Calculated properties

HfO2 (Pca21), F on O's site next to Ti on Hf's site, charge -1, spin 1, on the O site with 3 Hf at a mean 2.10 Å, about C1 symmetry, nucleus: O with 3 Hf at 2.09 to 2.18 Å and 1 Ti at 2.23 Å, 2.23 Å from the atom with the most spin; HSE06 (remark: the electron may be partly the host's own); principal ¹⁷O hyperfine value (smallest in size): -0.60 MHz; principal ¹⁷O hyperfine value (middle in size): 1.09 MHz; principal ¹⁷O hyperfine value (largest in size): 2.81 MHz; core-polarization part of the isotropic ¹⁷O hyperfine coupling: 0.55 MHz